Computed values

the gas-phase dissociation PH2(SH) → PH(SH) + H / ωB97M-V//ωB97X-D3(BJ) (remark: not checked against measurements) / BDE(0 K) 3.20 eV
gaseous OsS2⁻, doublet, anion of: osmium disulfide / ωB97M-V//ωB97X-D3(BJ) / Eel(quartet) − Eel(doublet) 0.35 eV